First-principles data

r²SCAN-D4/SMD//B3LYP-D4 run on Si–C bond cleavage by HF in the low-k organosilicate cluster model SiF3-CH3 in aqueous solution, 1 further explicit water, etchant at 1 mol/L, associative path (remark: this method missed its lab check) finished: Gibbs free energy of the reactant complex relative to the separated reactants at 25 °C = 26.0 kJ mol⁻¹, G_rel of the intermediate (adduct, 25 °C, separated reactants as reference) = 45.8 kJ mol⁻¹, Gibbs energy of the second transition state relative to the separated reactants (Si-O forms, Si-C breaks and H transfer, 25 °C) = 127.0 kJ/mol, relative free energy of the product complex (PC) at 25 °C, with the sum of the isolated reactants set to zero = -62.0 kJ mol⁻¹
LC-ωPBE-D3(BJ)/SMD//B3LYP-D4 run on aqueous cleavage of the Si-O bond of Si(OH)3-OSi(OH)3 (a cluster model of SiO2) by water (helped by acetic acid), 3 added explicit waters, c(etchant) = 1 mol/L, along the associative path (remark: this method missed its lab check) finished: Gibbs free energy of the reactant complex relative to the separated reactants at 25 °C = 4.7 kJ mol⁻¹, ΔG(separated reactants → TS1) for Si-O formation with 2 H transfers at 25 °C = 71.1 kJ mol⁻¹, free-energy difference at 25 °C (first intermediate, an adduct, minus separated reactants) = 66.4 kJ mol⁻¹, relative Gibbs energy of TS2 (2 H transfers, 25 °C, separated reactants = 0) = 81.8 kJ mol⁻¹, free energy of intermediate 2 (an adduct) with respect to the isolated reactants at 25 °C = 71.1 kJ mol⁻¹, relative free energy of the product complex (PC) at 25 °C, with the sum of the isolated reactants set to zero = 24.9 kJ mol⁻¹